gallium monotelluride, atomically thin sheet, lattice fixed to that of GaSe by r²SCAN+rVV10 -> average electron effective mass 0.28 m_e